{"compound": "Fe6IrSi", "space_group": "P4/mmm", "method": "r²SCAN", "Ir local moment [Bohr magnetons]": 0.92, "Si local moment [Bohr magnetons]": -0.12}
{"compound": "Sr2LaCoMnO7", "space_group": "Cm", "method": "r2SCAN+U", "Co local moment [Bohr magnetons]": 1.90, "Mn local moment [Bohr magnetons]": 2.79}
{"compound": "FePd2Pt", "space_group": "P4/mmm", "method": "r²SCAN", "Fe local moment [Bohr magnetons]": 3.56, "Pd local moment [Bohr magnetons]": 0.38, "Pt local moment [Bohr magnetons]": 0.44}
{"compound": "Rb2KUCl8", "space_group": "P2/m, monoclinic", "method": "r2SCAN+U", "U local moment [Bohr magnetons]": 1.12}